{"formula": "Ca3Au4", "sg": "R-3, rhombohedral", "case": "(14-50) slab, Au-terminated, with Ca beneath", "xc": "r2SCAN", "shift of the outer Au atoms toward the vacuum, relative to the slab midplane [angstrom]": -0.22}
{"formula": "Mn3Fe2Si3", "sg": "P6_3/mcm, hexagonal", "case": "(10-11) slab, Mn-terminated, with FeSi beneath", "xc": "r2SCAN", "shift of the outer Mn atoms toward the vacuum, relative to the slab midplane [angstrom]": -0.19}
{"formula": "CoNi2", "sg": "Immm, orthorhombic", "case": "(011) slab, Ni-terminated, with Co beneath", "xc": "r2SCAN", "shift of the outer Ni atoms toward the vacuum, relative to the slab midplane [angstrom]": -0.10}
{"formula": "EuCuTeF", "sg": "P4/nmm, tetragonal", "case": "(100) slab, EuCuTeF-terminated, with EuCuTeF beneath", "xc": "r2SCAN", "shift of the outer Eu atoms toward the vacuum, relative to the slab midplane [angstrom]": -0.23, "shift of the outer Cu atoms toward the vacuum, relative to the slab midplane [angstrom]": -0.54, "shift of the outer Te atoms toward the vacuum, relative to the slab midplane [angstrom]": 0.27, "shift of the outer F atoms toward the vacuum, relative to the slab midplane [angstrom]": -0.06}
{"formula": "Zr3AlN", "sg": "Cmcm, orthorhombic", "case": "(130) slab, Al-terminated, with 3 Zr beneath", "xc": "r2SCAN", "shift of the outer Al atoms toward the vacuum, relative to the slab midplane [angstrom]": -0.05}
{"formula": "β-Cu2V2O7", "sg": "C2/c", "case": "(11-1) surface, ending in CuO3 over CuO", "xc": "r2SCAN", "shift of the outer Cu atoms toward the vacuum, relative to the slab midplane [angstrom]": -0.10}
{"formula": "tetragonal BaWO4", "case": "(101) slab, Ba-terminated, with O beneath", "xc": "r2SCAN", "shift of the outer Ba atoms toward the vacuum, relative to the slab midplane [angstrom]": -0.24}
{"formula": "Rh2TeO6", "sg": "P4_2/mnm, tetragonal", "case": "(001) slab, terminated by half a layer of TeO2, with RhO2 beneath", "xc": "r2SCAN", "shift of the outer Te atoms toward the vacuum, relative to the slab midplane [angstrom]": -0.04, "shift of the outer O atoms toward the vacuum, relative to the slab midplane [angstrom]": -0.12}
{"formula": "YbVO4", "sg": "I4_1/amd, tetragonal", "case": "(110) slab, terminated by 2 O, with YbV beneath", "xc": "r2SCAN", "shift of the outer O atoms toward the vacuum, relative to the slab midplane [angstrom]": 0.05}
{"formula": "KVO3", "sg": "Pbcm", "case": "(100) surface, ending in K over O", "xc": "r2SCAN", "shift of the outer K atoms toward the vacuum, relative to the slab midplane [angstrom]": -0.39}
{"formula": "NiGa2O4", "sg": "P4_122, tetragonal", "case": "(100) slab, terminated by half a layer of O, with half a layer of Ga2O2 and NiGa3O4 beneath", "xc": "r2SCAN+U", "shift of the outer O atoms toward the vacuum, relative to the slab midplane [angstrom]": 0.00}
{"formula": "Ag2Mg2SeO6", "sg": "C2/m", "case": "(13-1) surface, ending in O over 2 O", "xc": "r2SCAN", "shift of the outer O atoms toward the vacuum, relative to the slab midplane [angstrom]": -0.09}
{"formula": "ordered CoGa0.75Al0.25", "sg": "P4/mmm, tetragonal", "case": "(110) slab, Co4Ga3Al-terminated, with Co4Ga3Al beneath", "xc": "r2SCAN", "shift of the outer Co atoms toward the vacuum, relative to the slab midplane [angstrom]": -0.01, "shift of the outer Ga atoms toward the vacuum, relative to the slab midplane [angstrom]": 0.13, "shift of the outer Al atoms toward the vacuum, relative to the slab midplane [angstrom]": -0.03}
{"formula": "CaYCuSe2S", "sg": "Cmcm", "case": "(011) surface, ending in Cu over Se", "xc": "r2SCAN", "shift of the outer Cu atoms toward the vacuum, relative to the slab midplane [angstrom]": -0.33}
{"formula": "FePd7", "sg": "Fm-3m", "case": "(110) surface, ending in half a plane of Pd over FePd3", "xc": "r2SCAN", "shift of the outer Pd atoms toward the vacuum, relative to the slab midplane [angstrom]": -0.14}
{"formula": "CuP10", "sg": "P-1", "case": "(011) surface, ending in P over 3 P", "xc": "r2SCAN+rVV10", "shift of the outer P atoms toward the vacuum, relative to the slab midplane [angstrom]": -0.01}
{"formula": "In2(CN2)3", "sg": "R-3c, rhombohedral", "case": "(01-12) slab, N-terminated, with C beneath", "xc": "r2SCAN", "shift of the outer N atoms toward the vacuum, relative to the slab midplane [angstrom]": -0.13}
{"formula": "MgHfN2", "sg": "R-3m, rhombohedral", "case": "(21-34) slab, MgHfN2-terminated, with MgHfN2 beneath", "xc": "r2SCAN", "shift of the outer N atoms toward the vacuum, relative to the slab midplane [angstrom]": -0.04, "shift of the outer Hf atoms toward the vacuum, relative to the slab midplane [angstrom]": -0.10, "shift of the outer Mg atoms toward the vacuum, relative to the slab midplane [angstrom]": -0.16}
{"formula": "Y4ZrN5", "sg": "I4/m, tetragonal", "case": "(001) slab, Y4ZrN5-terminated, with Y4ZrN5 beneath", "xc": "r2SCAN", "shift of the outer Zr atoms toward the vacuum, relative to the slab midplane [angstrom]": -0.23, "shift of the outer Y atoms toward the vacuum, relative to the slab midplane [angstrom]": -0.04}
{"formula": "BaZnF4", "sg": "Cmc21", "case": "(010) surface, ending in F over F and Ba", "xc": "r2SCAN", "shift of the outer F atoms toward the vacuum, relative to the slab midplane [angstrom]": -0.09}
{"formula": "ScSbTe3", "sg": "Pnma", "case": "(101) surface, ending in Sb over half a plane of Te and Te", "xc": "r2SCAN+rVV10", "shift of the outer Sb atoms toward the vacuum, relative to the slab midplane [angstrom]": -0.26}
{"formula": "Cs3MnO3", "sg": "P-1, triclinic", "case": "(010) slab, Cs-terminated, with Cs and 2 O beneath", "xc": "r2SCAN+U", "remark": "The ionisation energy lies outside the usual range, so it may be wrong", "shift of the outer Cs atoms toward the vacuum, relative to the slab midplane [angstrom]": -0.16}
{"formula": "YbPdAl", "sg": "Pnma, orthorhombic", "case": "(100) slab, Yb-terminated, with Al beneath", "xc": "r2SCAN", "shift of the outer Yb atoms toward the vacuum, relative to the slab midplane [angstrom]": -0.08}
{"formula": "NdMn2Si2", "sg": "I4/mmm, tetragonal", "case": "(103) slab, Mn-terminated, with Si beneath", "xc": "r2SCAN", "shift of the outer Mn atoms toward the vacuum, relative to the slab midplane [angstrom]": -0.15}